When SiO₂ in P2₁/c is calculated with r²SCAN, the average Bader volume of Si is 2.7 Å3 and the average Bader volume of O is 18.5 Å3.
When ordered RbHg₀.₅Cd₀.₅Cl₃ in I4/m is calculated with r2SCAN+rVV10 shifted to the HSE06 gap, the n(E ⊥ c) at 589 nm is 1.91 and the refractive index nc at 589 nm is 1.90.